Simulation summary

DFT-PBEsol predicts that AcLuO2Se [C2/m] has a formation enthalpy of -3.0 eV atom⁻¹.
DFT-HSE06 predicts that ordered Cd0.25Zn0.75Se0.25S0.75 [Amm2, no. 38] has a V/N of 22 Å³/atom.
DFT-PBEsol gives SrYO4 [Cm, no. 8] a V/N of 14 Å³/atom.
DFT-PBEsol gives BaSrTiSeS3 [P21, no. 4] (remark: doubtful) a directionally averaged hole effective mass (harmonic mean) of 0.943 m_0.
rMS-RPBEl predicts that Mg3Pb4S7 [R-3m] (+2.25% uniaxial strain along [0001]) has a N(E) within ~0.4 eV of E_F of 0.045 states/eV per atom.
Experimentally, YAgSe2 (orthorhombic, AgErSe2 type, P212121) has a density of 5.79 g/cm³ (X-ray density). DFT-PBEsol predicts that YAgSe2 [P-3m1, no. 164] has a unit cell dimension a of 4.020 Å, a c-axis lattice parameter of 6.550 Å, a crystallographic density D_x of 6.427 g/cm^3 and an average distance from each atom to its closest neighbor of 2.836 Å.
GFN1-xTB (tight binding) predicts that ordered Si0.5Ge0.5 [P-3m1, no. 164] (under biaxial strain of +1.5% in the (0001) plane) has a V/N of 24 Å³/atom.
DFT-PBEsol gives ZnHgSeTe [Cm] a Θ_D (elastic) of 173.0 K.
DFT-PBEsol gives Cu2TeF6 [P-31m] a V/N of 13 Å³/atom.
DFT-HSE06 predicts that CdY3N [Pm-3m, no. 221] has a Voigt-Reuss-Hill Poisson ratio ν_VRH of 0.191, a polycrystalline longitudinal sound velocity of 5.532 km s⁻¹, an isotropic aggregate V_S of 3.420 km s⁻¹ and a Θ_D (elastic) of 398.0 K.
DFT-PBEsol predicts that CoZnSi [P21/m, no. 11] has a bulk modulus B of 134 GPa.
SOGGA predicts that Ta3MoGe2C2 [P3m1] has a N(E) within ~0.2 eV of E_F of 0.388 states/eV per atom.